Zr$_{2}$O [P312, #149]
functional: r2SCAN+rVV10
G: 86 GPa
Young's modulus E: 220 GPa

Pb4TeBr6 [Cm]
functional: r2SCAN+rVV10
total magnetic moment per atom: 0.00 μB/atom

Mg$_{3}$NiO$_{4}$ [Pm$\bar{3}$m, #221], $\mathrm{V_{O}}^{0}$ defect
functional: r2SCANh
change in total cell magnetization due to one vacancy: 0.00 μB

NbSe$_{2}$ [C2/m, #12]
functional: r2SCAN+rVV10
energy per unit area required to peel a layer from the bulk: 26.01 meV/Å^2

AgPb15Zr16O48 [R3]
functional: DFT-r2SCAN
formation enthalpy: -2.67 eV atom⁻¹

Tl$_{2}$ZrI$_{6}$ [R$\bar{3}$, #148], (0001) surface
functional: r2SCAN+rVV10
electron affinity χ from a semilocal functional: 4.27 eV
semilocal ionisation potential IP = E$_{vac}$ − E$_{V}$: 6.25 eV

CaNb$_{2}$O$_{6}$ [Pbcn, #60]
functional: derived from HSE06, and from the study of self-trapping (r2SCAN, with the carrier's self-interaction removed), with any spin-orbit correction
theoretical E$_{g}$ (incl. any SOC shift) − small electron polaron level depth: 3.85 eV

Y2Ru2Si [C2/c]
functional: DFT-r2SCAN
total magnetic moment per atom: 0.00 μB/atom

V$_{3}$Ga$_{2}$N [P4$_{1}$32, #213], (211) surface
functional: r2SCAN+rVV10
work function: 4.01 eV

Hf$_{3}$SnC [Cmcm, #63]
functional: r2SCAN+rVV10
G: 86 GPa
Young's modulus E: 216 GPa

Au$_{8}$Sc$_{7}$NbS$_{16}$ [C2/m, #12]
functional: r2SCANh
mass density: 5.74 g/cm^3
energy above the convex hull of competing phases: 54 meV/atom

rhombohedral As
functional: optB86b-vdW
energy per unit area required to peel a layer from the bulk: 22.7 meV/Å^2